* Rb<sub>2</sub>BO<sub>3</sub>H (Pnma): r2SCAN shifted to the HSE06 gap n<sub>a</sub>(589 nm) 1.57, RI at 589 nm (along b) 1.53, n (E ∥ c, λ = 589 nm) 1.58
* Au<sub>7</sub>MgSr<sub>2</sub> (P-4m2): r2SCAN meta-GGA average Sr Bader charge 1.47 e, average Mg Bader charge 1.59 e, average Au Bader charge -0.65 e
* Cu<sub>3</sub>PdTi<sub>2</sub> (C2/c): r2SCAN meta-GGA 3d orbital population per Ti atom (occupied states) 3.0, centre of gravity of the occupied Ti 3d states with respect to the Fermi energy -1.66 eV, 4d orbital population per Pd atom (occupied states) 9.3, centre of gravity of the occupied Pd 4d states with respect to the Fermi energy -3.58 eV, 3d orbital population per Cu atom (occupied states) 9.7, centre of gravity of the occupied Cu 3d states with respect to the Fermi energy -3.09 eV
* Al<sub>3</sub>Rh<sub>4</sub>Sc (P4/mmm): r2SCAN meta-GGA avg. Bader vol. (Sc) 9.0 Å³, avg. Bader vol. (Rh) 21.3 Å³, avg. Bader vol. (Al) 5.9 Å³